Q: What does r2SCAN on r2SCAN+rVV10 geometries give for a surface Al atom (bonded to 5 O, and to N of the adsorbate; 1.8 Å below the adsorbate-free surface's top heavy atom) beside intact adsorbed HNEt2 on am-Al2O3 with a surface OH concentration of 7.2 per nm² (coverage 0.90 per nm²) (remark: one small patch, and a learned potential made the glass; the surface is metastable, as it has a lower form)?
A: The Bader charge of Al (ground state) is 2.51 e and the Bader charge of Al (with the core hole, counting its charge) is 2.91 e.